Computed values

baddeleyite (zirconia), complex of Mg substituting for Zr and Nb substituting for Zr (MgZr–NbZr), ground-state configuration in each charge state by r²SCAN (remark: not checked against measurements) => lowest principal value of the force dipole tensor at defect charge q = -1, Fermi level at the top of the valence band (positive when it dilates the crystal) -9.2 eV, elastic dipole tensor, middle principal component, q = -1, E$_F$ at VBM, positive if the defect expands the lattice -4.5 eV, largest principal value of the elastic dipole tensor in charge state -1 with the Fermi level at the VBM (positive for lattice expansion) -2.6 eV
bare β-Ga2O3(010), surface O atom (bonded to 2 Ga, and to Si of the adsorbate; 0.2 Å above the adsorbate-free surface's top heavy atom) beside reacted SiMe2(NMe2)2 (split into C4H12NSi (on Ga and O) and C2H6N (on Ga)), coverage 0.73 per nm² by r²SCAN+rVV10 (remark: the surface is metastable, as it has a lower form; other products may be lower) => shortest O–Ga bond 1.95 Å, longest O–Ga bond 2.16 Å, length of the O-Si bond to the adsorbed species 1.67 Å
W (Pm-3n), interstitial Br, most stable site, Br next to 5 W by r²SCAN => partial charge on bromine from Bader analysis -0.87 e, V$_{Bader}$(Br) 14.5 Å3
bare TiN(100), C atom (in C2H5; bonded to 2 H and C, and to Ti of the surface) of the adsorbed product of the step AlEt3 → AlEt2* + Et*, coverage 0.86 per nm² by RPBE ΔSCF on r²SCAN+rVV10 geometries (remark: not checked against measurements; the product may have lower forms) => core-level C 1s binding-energy shift (relative to C bonded to 3 H and C in gaseous AlEt3, after adding the adsorbate-free surface's work function) -4.37 eV
amorphous ternary oxide containing indium and gallium in a mole ratio of 1 to 5, O atom (neighbours Ga at 1.86 Å (which has 4 O), Ga at 1.89 Å (4 O), Ga at 1.95 Å (5 O)), quenched, defect-free, sample ID 7, 1 eV broadening applied, energy calibrant: measured ZnO peak by r²SCAN with half a core hole (remark: such values missed their lab check; a learned potential made the glass) => leading-edge position of the O K-edge XAS at σ$_{abs}$ = 0.25 Mb 533.18 eV, absorption-weighted mean photon energy ⟨E⟩ at the O K edge from 528 to 548 eV 539.19 eV, O K-edge XAS peak position (1st of 3 peaks) 536.0 eV, absorption peak position E$_{peak}$ at the O K edge (peak 2 of 3) 540.0 eV, O K-edge absorption peak energy (3rd of 3 peaks) 544.8 eV
α-cristobalite SiO$_2$(101) with a single-silanol density of 4.9 nm⁻², band of the Hf-Cl stretch of Cl bonded to Hf (one mode per cell) at the reacting site before the step O-HfCl2(OH)* + H2O → O-HfCl(OH)2* + HCl (earlier: HfCl4 binds at O-H and loses Cl as HCl, then H2O replaces the grafted group's Cl with OH, releasing HCl), A$_{cell}$ = 1.6 nm² by r²SCAN+rVV10 (remark: such values missed their lab check in r2SCAN+rVV10; less sure, as it couples to atoms that were held) => harmonic normal-mode frequency 374 cm-1, harmonic frequency of the deuterated isotopologue (D replacing H) 374 cm-1
hexagonal La2O3 (P-3m1), F on O's site next to Ge on La's site, charge -1, spin 1/2, on the O site with 4 La at a mean 2.39 Å, about C1 symmetry, nucleus: O with 1 Ge at 1.99 Å and 5 La at 2.63 to 2.96 Å, 1.99 Å from the atom with the most spin by HSE (remark: this charge is never the stable one) => isotropic hyperfine parameter a for ¹⁷O -4.45 MHz, uniaxial hyperfine constant b of the oxygen-17 nucleus (A∥ = a + 2b) -6.77 MHz, quadrupolar coupling constant χ of oxygen-17 -3.26 MHz, η$_Q$ 0.18, spin-up minus spin-down electron count in the atom's Voronoi cell 0.056 electrons, N$_s$↑ − N$_s$↓ in the atom's PAW sphere 0.001 electrons
reaction AlH3(N(CH3)3)* → AlH2(N(CH3)3)* + H* on Al/Rh-terminated RhAl(110) precovered with 3.0 CH2CHCH2 per nm², lateral cell area: 1.01 nm² by optB88-vdW//rev-vdW-DF2 (remark: the same calculation in rev-vdW-DF2 missed its lab check on clean surfaces' barriers) => transition-state energy relative to the adsorbed reactant 0.24 eV, TS energy vs. gas-phase reactant -1.99 eV, E$_{TS}$(covered) − E$_{TS}$(clean), both relative to the gas phase 0.95 eV
F-covered GaN(0001) having three F atoms for each four uppermost Ga, ligand transfer F* + Si(CH3)4 → CH3* + SiF(CH3)3, which hands CH3 to a top Ga atom (originally bonded to 3 N and 3 F), A = 1.40 nm² per surface cell by r²SCAN+rVV10 (remark: the polar slab has an unscreened field) => TS Bader partial charge on the reacting Ga atom 1.57 e, TS Bader partial charge on the reacting F atom -0.78 e, TS Bader partial charge on the reacting Si atom 2.84 e, TS Bader partial charge on the reacting C atom -0.47 e
hydrogenated amorphous silicon carbonitride (SiCN:H) with 21% H (modelled as Si46N32C26H28), reaction Si-N + HCl → Si-Cl + H-N of one molecule with one Si-N bond, at one 1.79 Å bond picked for a low product, with the attacked Si bonded to 1 H and 3 N, and the leaving N to 3 Si at angles of 89° and 120° to the bond by PBE0-D3(BJ) on r²SCAN+rVV10 geometries (remark: the same calculation in r2SCAN+rVV10 missed its lab check on reaction energies; the glass is a bond-switching model; this glass's gap and easiest reactions may be those of defects) => overall reaction energy from the free gas molecule and guest-free glass to the product (negative if downhill) -1.61 eV
bare AlN(10-10), C atom (bonded to O and Mo; C-O 1.14 Å, C-Mo 2.06 Å; one of 2 alike) of intact adsorbed Mo(CO)6, coverage 1.08 per nm² by PBEsol ΔSCF on r²SCAN+rVV10 geometries (remark: its lab check passed, but had no case like this; a bond of the surface opens) => C 1s core ionization energy (relative to the vacuum level of the surface with no adsorbate, calibrated using one experimental peak) 290.70 eV
ZnTe (F-43m), Cl on Te's site at the Zn core of the 30° Shockley partial, Burgers vector 1/6⟨112⟩, line along ⟨110⟩, glide plane (111), core structure: glide set, unreconstructed, one defect per 17.3 Å of line by r²SCAN (remark: not checked against measurements) => +1/-1 charge-state transition energy in the bulk crystal, away from the dislocation, referenced to the bulk valence band edge 1.44 eV